compound & symmetry & functional & atomic volume [Å^3/atom] \\
\hline
AgRh₃Ni₄Pt & Cm, no. 8 & DFT-PBEsol & 12.8 \\
HfZrMoIr & F4̄3m, no. 216 & DFT-PBEsol & 17.3 \\
LiC12 & P6/mmm & r2SCAN+D3(BJ) & 8.5 \\
CuAg₃Pb₂Te₆ & P1, no. 1 & PET-MAD-S 1.6 (machine-learned potential) & 33.5 \\